formula, method, shortest C–Ir bond length between adsorbate and surface [Å], shortest H–Ir bond length between adsorbate and surface [Å], max. C-C bond length (adsorbate) [Å], intramolecular C–H bond length of the adsorbed species [Å]
cyclo[C(CH2CH3)CH2CH2CHCH]* on Ir(100), rev-vdW-DF2, 2.12, 1.88, 1.54, 1.17